DFT results

Q: What does r2SCAN meta-GGA give for Pd2CuSn [P-6m2]?
A: The density of states within about 0.2 eV of the Fermi energy is 0.382 states/eV per atom and the average electron speed at the Fermi level is 6.670 10⁵ m/s.

Task: estimate the DFT (PBE) result for ordered Zr0.25Hf0.25Ti0.5O2 [P-1, no. 2] (biaxially strained by +1% in the (001) plane).
Answer: harmonic average of the effective mass of holes over crystal directions 3.394 m0, strain-induced change in total energy 2.154 meV atom⁻¹ and avg. in-plane stress (+ = tension) 3.180 GPa